{"compound": "zinc-blende ZnSe", "space_group": "F-43m", "system": "(110) surface, 8.0 Å film", "method": "PBEsol", "ionization potential (IP) [eV]": 5.70, "measured": "ionisation energy 6.82 eV ((110) face, photothreshold)"}
{"compound": "TiRuO4", "space_group": "P-421m", "system": "neutral vacancy on the O sublattice (next to 2 Ru and 1 Ti), 24-atom host supercell", "method": "PBE", "average DOS within approximately ±0.4 eV of the Fermi level [states/eV per atom]": 0.511}
{"compound": "In2AlP2Sb", "space_group": "I4mm", "system": "(100) surface, 5.6 Å film", "method": "PBE", "remark": "doubtful", "average DOS within approximately ±0.2 eV of the Fermi level [states/eV per atom]": 0.505}
{"compound": "BiSb3SeTe5", "system": "neutral vacancy on the Te sublattice (site 2 of 5) in a sheet, 20-atom cell, chemical potentials of the pure elements", "method": "r²SCAN", "remark": "doubtful: it includes the strain energy of another functional's geometry", "formation enthalpy [eV]": 1.40}
{"compound": "Ta2Fe2BiSb", "space_group": "P-4m2", "method": "r²SCAN", "average volume per atom [Å³/atom]": 17.8}
{"compound": "rock-salt ZnO", "space_group": "Fm-3m", "method": "LDA", "isotropic aggregate V_P [km/s]": 6.953, "shear sound speed (polycrystalline) [km/s]": 3.624, "θ_D from elastic constants [K]": 572.5, "measured": "ZnO (P63mc): longitudinal speed of sound 6.4 km/s (300 K), transverse speed of sound 2945 m/s (single crystal, thickness shear mode), Debye temperature 419 K (298 K, from elastic constants, sound velocities)"}
{"compound": "Sn4S5Se3", "space_group": "Cm", "system": "neutral vacancy on the Se sublattice (site 2 of 2), 24-atom host supercell", "method": "PBEsol", "average outward relaxation of the first-neighbor shell around the defect [angstrom]": 0.067, "maximum change in position of a host atom [angstrom]": 0.534}
{"compound": "gamma-TiCu", "space_group": "P4/nmm", "system": "(100) facet, film 9.4 angstroms in thickness", "method": "PBEsol", "average DOS within approximately ±0.2 eV of the Fermi level [states/eV per atom]": 0.862}